Computed values

formula, space group, case, method, remark, result
"hydroxylated monoclinic HfO2(-111), with 2.3 terminal OH and 2.3 bridging OH per nm²", -, "those unreacted O-H bonds that were held in place (3 per cell) around the step O-H* + Si(nPr)Cl3 → O-Si(nPr)Cl2* + HCl, 1.3 nm² cell", finite-field PBEsol, not checked against measurements; the product may have lower forms; each bond is taken as a local mode, "total IR int. of their str. modes (after step, out-of-plane E-field) 46 km/mol"
OH-terminated α-cristobalite SiO2(101) with 4.9 single Si-OH groups per nm², -, "band of the C-H stretch of CH3 bonded to N (one mode per cell) at the reacting site after the step Hf-O-H* + SiH(NMe2)3 → Hf-O-SiH(NMe2)2* + HNMe2 (earlier: HfCl4 binds at O-H and loses Cl as HCl, then H2O replaces the grafted group's Cl with OH, releasing HCl (three times)), A_cell = 1.6 nm²", DFT (PBEsol), such values missed their lab check in r2SCAN+rVV10; the product may have lower forms, harmonic normal-mode frequency 2965 cm⁻¹
rhenium, "P63/mmc, hexagonal", "self-supporting film (orientation (0001), thickness 0.22 nm), 1-atomic-layer slab, [11-20] transport direction, 300 K", PBEsol on rescaled r2SCAN geometries, not checked against measurements; the relaxation wasn't fully converged, Sharvin conductance per unit width with E_F shifted by -0.2 eV 11.3 G₀/nm; Sharvin conductance per unit width with E_F shifted by -0.1 eV 11.1 G₀/nm; Sharvin conductance per unit width with E_F shifted by +0.1 eV 10.1 G₀/nm; Sharvin conductance per unit width with E_F shifted by +0.2 eV 9.90 G₀/nm
amorphous InGaZnO4 with a surface OH density of 6.9 nm⁻², -, "N atom (bonded to 2 C and In, and to Ga of the surface; one of 2 alike) of intact adsorbed In(NMe2)3, adsorbed at a surface density of 0.86 × 10¹⁴ per cm²", PBEsol ΔSCF on r2SCAN+rVV10 geometries, "its lab check passed, but had no case like this; one small patch, and a learned potential made the glass; the surface is metastable, as it has a lower form", "N 1s binding energy (referenced to the vacuum level of the adsorbate-free surface, calibrated to one measured line) 403.99 eV"
breakup of surface-bound (CH3)2NNH2 into adsorbed N(CH3)2 and NH2 fragments on the (110) face of molybdenum already carrying 10.7 CO per square nanometer, -, lateral cell area: 1.12 nm², RPBE//rev-vdW-DF2, "the reactant is unbound in this method, so this means little", energy barrier for the surface reaction from the adsorbed initial state 0.99 eV
"Sr and Hf co-doped wurtzite GaN (25% and 25% of cation sites, respectively)", -, "cell relaxed to zero stress, single Ga24Sr12Hf12N48 SQS, lowest-energy polarization inversion path found with no imposed uniformity, 48 f.u.", HSE06 on r2SCAN+rVV10 geometries, the saddle is unconfirmed, computed band-gap energy (at the transition state) 2.11 eV
InAlP2, "P-4m2, tetragonal", Sb on the In site, r2SCAN meta-GGA, -, "unpaired electron count at charge +2 0.0; unpaired electron count at charge +1 1; unpaired electron count at charge 0 0.0; unpaired electron count at charge -1 1; on-site magnetic moment of Sb in the +1 charge state, integrated over the PAW sphere 0.09 μ_B; on-site magnetic moment of Sb in the -1 charge state, integrated over the PAW sphere 0.20 μ_B"
sapphire (aluminum(III) oxide), -, "Mg–N defect pair (Mg(Al)–N(O)), global-minimum configuration found for each charge state", HSE06 hybrid DFT, not checked against measurements, "relaxation volume in charge state +1 with the Fermi level at the valence band maximum 8.6 Å³; relaxation volume of the defect with charge +1, electron chemical potential at the CBM 16.8 Å³"
"β-Ga2O3(010), hydroxylated, terminal OH 5.8 nm⁻², bridging OH 5.8 nm⁻²", -, "reaction O-InMe(dmp)* + H2O → O-In(OH)(dmp)* + CH4 (co-reactant's ligand exchange; following O-H* + InMe2(dmp) → O-InMe(dmp)* + CH4; the grafted In is bonded to two OH of the surface; dmp = 3-dimethylaminopropyl), lateral cell area of 1.37 nm²", transition-state theory on ωB97M-V//r2SCAN+rVV10, r2SCAN+rVV10 missed its lab check on barriers; a higher saddle may lie on the way; the barrier may be largely the molecule's release from another site, log10(k/s⁻¹) from the adsorbed state at 300 °C -0.5; log10(k/s⁻¹) from the adsorbed state at 400 °C 1.4
copper, "Fm-3m, cubic", "Mg impurity on the (100) surface, unreconstructed vicinal (9 -1 1) surface, steps along [011], terrace width 11.4 Å, one Mg atom per 7.6 Å of step length", RPBE on rescaled PBEsol geometries, the same calculation in r2SCAN+rVV10 missed its lab check, "terrace-to-step segregation energy (lowest-energy site on each, positive for enrichment at steps) -0.07 eV; ΔE_step per unit step length (Mg, terrace → step) 9 meV/Å; log₁₀(θ_step/θ_terrace) for the most favorable step and terrace sites in the dilute Boltzmann limit at 25 °C -1.2; log₁₀(θ_step/θ_terrace) for the most favorable step and terrace sites in the dilute Boltzmann limit at 200 °C -0.7; log₁₀(θ_step/θ_terrace) for the most favorable step and terrace sites in the dilute Boltzmann limit at 400 °C -0.5"
"thermal ALD of MoSi2 on Si-terminated hexagonal MoSi2(10-11) from MoBr4, then SiCl4, then H2", -, "doses: 10 Pa for 2 s then 100 Pa for 10 s then 100 Pa for 10 s, with 5 s purges", a mean-field microkinetic model on optB88-vdW//rev-vdW-DF2 (worse than guessing on published processes), "this model missed its lab check; growth from the precursor alone may be false; some by-products' volatility is assumed; saturation is unsure, as dense layers rebuild the surface; self-limited growth, off the film's composition", net growth per cycle of molybdenum at a deposition temperature of 300 °C 0.78 atoms/nm²; net growth per cycle of silicon at a deposition temperature of 300 °C 0.00 atoms/nm²; net growth per cycle of molybdenum at a deposition temperature of 400 °C 1.8 atoms/nm²; net growth per cycle of silicon at a deposition temperature of 400 °C 0.026 atoms/nm²
ferroelectric lithium metaniobate, "R3c, rhombohedral", "Hf on the Nb site, chemical potentials referenced to the elemental phases", HSE06 hybrid DFT, a hybrid suits this metal reservoir poorly; not checked against measurements, ΔE_f(q = +1) with the Fermi energy at the VBM -0.76 eV
amorphous In-Ga-O with In:Ga = 2:1, -, "Ga atom (bonded to 6 O; 3.74 Å from the defect) at an O vacancy holding two H (charge +2; as one H on metal and a hydroxyl; the missing O was bonded to 2 In and 2 Ga; nearest metals Ga at 1.9 Å, In at 2.2 Å, In at 2.3 Å, Ga at 3.3 Å and Ga at 3.5 Å)", r2SCAN meta-GGA, "not checked against measurements; a learned potential made the glass; without the cell's charged background, about 0.2 eV higher per unit of positive charge; with the core hole its sign may differ", initial-state gallium 1s core-electron binding energy minus its mean value in the film without defects 0.12 eV; change in the atom's initial-state Ga 1s binding energy on introducing the defect 0.01 eV
ZnO, P63mc, "interstitial Cu at the threading mixed (a+c) dislocation, Burgers vector 1/3⟨11-23⟩, line along [0001], glide plane (1-100), lowest core structure found, one defect per 10.4 Å of line", HSE06 on r2SCAN geometries, not checked against measurements, ground-state charge of the core-segregated defect with E_F at the middle of the band gap 1 e; equilibrium charge state q in the bulk for E_F = E_VBM + E_g/2 1 e
amorphous Ni50Zr50 with one Zr atom replaced by Hf, -, mean of the per-site values, PBEsol on r2SCAN geometries, not checked against measurements; a learned potential made the glass; only 2 sites gave a value, site-substitution energy against elemental bulk Hf and Zr -0.04 eV
Ti(CH3)Cl3 adsorbed on the Al-terminated Al3Ti(110) surface pre-covered by 10.0 Cl nm⁻², -, lateral cell area: 1.4 nm², r2SCAN+rVV10//rev-vdW-DF2, the same calculation in rev-vdW-DF2 missed its lab check on clean surfaces; the surface itself rearranges; an adsorbed state may be short-lived; the layer has a lower arrangement that the search missed; may include a further rebuilding of the surface, binding energy to the surface (negative if bound) -0.44 eV
Ru(10-10) with 6.5×10¹⁴ cm⁻² Cl adsorbed on the terrace, -, "etch step *RuO2Cl + *Cl → RuO2Cl2(g) (the Ru is an adatom, and takes Cl from the terrace), A = 0.92 nm² per surface cell", r2SCAN+rVV10, r2SCAN+rVV10's magnetism here may be an artefact, ZPE correction to the reaction energy toward the non-interacting products -0.04 eV
amorphous Ga-Zn oxide (Ga:Zn = 1:2), -, "Zn atom (neighbours O at 1.93, 1.98, 2.07 and 2.08 Å; nearest metal Zn at 2.81 Å), defect-free, quenched sample 6", HSE06 ΔSCF on r2SCAN geometries, not checked against measurements; a learned potential made the glass, Zn 2p binding energy relative to the average for zinc in the defect-free film 0.58 eV
rutile SnO2, P42/mnm, "Al on Sn's site next to Nb on Sn's site, in its lowest form at each charge", HSE06 hybrid DFT, the supercell may bias an open shell's anisotropy; not checked against measurements, "change in defect formation energy at -1.5% volumetric strain under hydrostatic deformation, charge state +1, Fermi level at the VBM -176 meV; change in defect formation energy at +1.5% volumetric strain under hydrostatic deformation, charge state +1, Fermi level at the VBM 162 meV; E_form(ε_biax = -2%) − E_form(ε_biax = 0), (001) plane, q = +1, E_F = E_V -216 meV; E_form(ε_biax = +2%) − E_form(ε_biax = 0), (001) plane, q = +1, E_F = E_V 139 meV; strain-induced shift in formation energy for charge state q = +1 with E_F at the valence band maximum, uniaxial stress along [100], ε = -1% -22 meV; strain-induced shift in formation energy for charge state q = +1 with E_F at the valence band maximum, uniaxial stress along [100], ε = +1% 16 meV"
bilayer of boron phosphide on MoSSe (S-Mo-Se from the bottom) midway between AbA Ba and AbA Cb stacking, -, "stacking order: bottom → top, anions: uppercase, in-plane lattices: strained to match", optB86b-vdW, not checked against measurements; sensitive to the choice of valence shells, stacking energy relative to AbA Ba -3.76 meV per unit cell; interlayer distance between facing atomic planes 3.507 angstrom
Cu_Si substitutional defect at the (101) twin boundary of MnP-type NiSi, -, 1.98 solutes per nm² of boundary, r2SCAN meta-GGA, a lower structure may exist, "nearest-neighbor Cu-Ni distance (shortest) 2.47 angstrom; nearest-neighbor Cu-Si distance (shortest) 2.51 angstrom; Bader partial charge on the Cu solute 0.05 e; grain boundary expansion relative to the clean boundary, measured along the boundary normal -0.02 angstrom"
pre-reaction complex of the gas-phase protolysis AlF3 + CH3SH → Al(CH3S)F2 + HF, -, calculated as a singlet, ωB97M-V//ωB97X-D3(BJ), not checked against measurements, H − H(separated reactants) at 298 K -103.8 kJ/mol
reaction Al(N(CH3)2)(iPr-amd)* → Al(N(CH3)2)* + iPr-amd* on Al-terminated Ni2Al3(10-11), -, "iPr-amd: N,N'-diisopropylacetamidinate", RPBE//rev-vdW-DF2, this method puts whole depositions too far uphill, reaction energy at infinite separation of the adsorbed species -0.59 eV
(0001)-oriented wurtzite Al0.67Sc0.33N sandwiched between bottom Pt(111) and top Au(111) in short circuit, -, "8 cation planes thick, ordered alloy with zigzag chains of the rarer cation, fcc Pt and fcc Au strained to fit the film, abrupt single-domain model, at the bottom electrode", PBEsol on r2SCAN+rVV10 geometries, the same calculation in r2SCAN+rVV10 missed its lab check; includes any change in the interface's bonding, switching-induced shift of the electron injection barrier (P away from minus toward the electrode) -0.33 eV
reaction Ir(EtCp)(chd)* → Ir(chd)* + (EtCp)* on Ir(111) precovered with 5.6 NH per nm², -, "1.61 nm² cell, chd: 1,3-cyclohexadiene", harmonic transition-state theory on r2SCAN+rVV10//rev-vdW-DF2, "the same calculation in rev-vdW-DF2 missed its lab check on clean surfaces' barriers; counts from the reactant's rearranged layer; the top may be too high, as its layer is in a higher form than the reactant's; the search may have missed a lower arrangement of the layer; the path may rise further; only an estimate, as no saddle converged; may be too fast, as any rise to the separated fragments isn't counted", "log₁₀ of the reaction probability per gas-surface collision at 300 °C, without blocking by the layer -10.4"
reaction Rh(Me-amd)(CO)2* → Rh(Me-amd)(CO)* + CO* on Rh(111) precovered with 7.6 CO per nm², -, "1.57 nm² cell, Me-amd: N,N'-dimethylacetamidinate", harmonic transition-state theory on RPBE//rev-vdW-DF2, "any barrier to entering the layer is left out; may be too fast, as any rise to the separated fragments isn't counted", "log₁₀ of the reaction probability per gas-surface collision at 300 °C, without blocking by the layer -22.9"
4H-SiC, P63mc, "Mg on Si's site next to vanadium (V, which isn't a vacancy) on Si's site, 4H polytype, charge +1, spin 1, on the hexagonal site of Si and the quasi-cubic site of Si, about Cs symmetry, nucleus: V with 4 C at 1.82 to 1.97 Å, part of the defect, 3.82 Å from the atom with the most spin", r2SCAN on HSE06 geometries, not checked against measurements, ⁵¹V nuclear quadrupole coupling constant (NQCC) 2.17 MHz
magnesium monoxide, "Fm-3m, cubic", "Na–Ti defect pair (Na(Mg)–Ti(Mg)), charge -1, spin 1, about C2v symmetry, nucleus: Ti with 6 O at 2.13 to 2.20 Å, part of the defect and with the most spin", DD-PBE0 on HSE06 geometries, "transition-metal guests' couplings missed their lab check; much of the isotropic part may be the PAW potential's error; the orbital term is left out, and may be large", isotropic hyperfine parameter a for ⁴⁷Ti 41.1 MHz
6-layer stack of BN in Ab Bc Ca Bc Ca Ab stacking, -, "sites labeled bottom to top, uppercase for anions and lowercase for cations", HSE06 on r2SCAN+rVV10 geometries, not checked against measurements, mean electrostatic potential at the atomic positions in layer 2 referenced to that in layer 1 (bottom layer counted first) 134.7 mV; mean electrostatic potential at the atomic positions in layer 3 referenced to that in layer 2 (bottom layer counted first) 115.6 mV; mean electrostatic potential at the atomic positions in layer 4 referenced to that in layer 3 (bottom layer counted first) -111.5 mV; mean electrostatic potential at the atomic positions in layer 5 referenced to that in layer 4 (bottom layer counted first) 113.2 mV; mean electrostatic potential at the atomic positions in layer 6 referenced to that in layer 5 (bottom layer counted first) 90.3 mV
extra H atom at an interstitial site near the amorphous HfO2/amorphous In2O3 interface, -, "amorphous In2O3 layer, 3.2 Å away from interface 1, bonded to 1 oxygen when the charge is +1 and to 1 indium when it is -1", r2SCAN meta-GGA, one site in one model; shallow levels aren't counted, q for E_VBM ≤ E_F ≤ E_CBM in a-In2O3 1 e
F on S's site in free-standing monolayer MoS2 (2H) under 2% biaxial tension, -, -, r2SCAN+rVV10, "a lower bound, as the guest's own compounds aren't counted; not checked against measurements", "E_f (q = 0, Mo-rich, μ_F from F2 gas) -1.96 eV; E_f (q = 0, S-rich, μ_F from F2 gas) -0.59 eV"
cyclo[CH(CH3)CH2N(CH3)2SiO]* ring-opening to SiN(CH2CH(CH3)(O))(CH3)2* over Ni(111), -, -, r2SCAN+rVV10//rev-vdW-DF2, the same calculation in rev-vdW-DF2 missed its lab check, energy barrier for the surface reaction from the adsorbed initial state 1.17 eV